## RhCo$_3$ (#166)
GGA-PBEsol results
cell parameter a: 2.547 Å
lattice parameter c: 48.86 Å